Simulation summary

DFT-HSE06 predicts that an O vacancy near the SiO2/strained-Si0.75Ge0.25(001) interface, strain set by Si (0.9 Å into the Si0.75Ge0.25 from interface 1, total charge 0, reaction: Si-Si + H2O → Si-OH + H-Si) (remark: one path at one site in one model; not checked against measurements) has a ΔE‡ (forward) of 0.96 eV, a barrier height for the reverse reaction of 1.59 eV and an energy of reaction (final minus initial state) of -0.63 eV.